DFT results

1. a-HfO2 with a surface OH coverage of 6.7 per nm², reaction [CH3S]* + HfCl4 → Cl* + [CH3S]HfCl3 at a full inhibitor layer of methanethiol (bound by MeSH + OH* → CH3S* + H2O; 3.3 per nm²), A = 1.19 nm² per cell: ωB97M-V//r²SCAN+rVV10 (remark: not checked against measurements; one patch of a glass that a learned potential made) reaction energy (from the separated reactants to the separated products) 0.04 eV
2. TiN (100), bare, reaction [C2H5S]* + Mo(CO)6 → [C2H5S]Mo(CO)5* + CO at a full inhibitor layer of ethanethiol (bound by EtSH → C2H5S* + ½ H2; 5.0 per nm²), 1.78 nm² supercell, gas pressure 10 Pa: transition-state theory on optB88-vdW//r²SCAN+rVV10 (remark: not checked against measurements; an unconfirmed saddle; other bonds change too; with estimated vibrations) log10 of the reverse rate constant in s⁻¹ (250 °C) 7.3, log10 of the reaction probability per collision (250 °C) -16.1